Calculated properties

| Crystal | Space group | Case | Theory | Surface energy per unit area [J m-2] |
|---|---|---|---|---|
| Ir2 La1 Nb1 Ti1 | I-4m2, tetragonal | (001) face, terminated by a half layer of La, with Ir beneath | r²SCAN | 1.65 |